First-principles data

With PBEsol, we obtain for Sr2Fe2BiAsN (Cm, No. 8) (superlattice with 1/1 periodicity) (remark: not the ground state; doubtful) a computed band gap of 0.00 eV.